First-principles data

With Boltzmann equation in PET-MAD, on a structure that the potential relaxed and DFT didn't, we obtain for SrWSiN4 (P6_3, hexagonal) (temperature: 300) an average lattice thermal conductivity at 300 K from the Boltzmann transport equation with a machine-learned potential of 1.17 W m⁻¹ K⁻¹, a κL along the highest-κL direction (BTE, MLIP, 300 K) of 1.60 W m⁻¹ K⁻¹, a ratio of maximum to minimum directional lattice thermal conductivity at 300 K from the Boltzmann transport equation with a machine learning interatomic potential of 1.69, an orientation-averaged phonon thermal conductivity at 300 K excluding phonon-isotope scattering (BTE with MLIP force constants) of 1.17 W m⁻¹ K⁻¹, a MLIP-BTE average phonon linewidth normalized by frequency at 300 K of 2.78 % and a ratio of coherences' conductivity κC to total lattice thermal conductivity at 300 K (Boltzmann equation, machine-learned force field) of 45.58 %.

With HSE06, we obtain for CaTi(BO3)2 (R-3, rhombohedral) a cell volume per atom of 10.5 Å3/atom.